First-principles data

* potassium lithium antimonide KLi2Sb [Pmmn]: HSE06 calculated minimum direct band gap 1.54 eV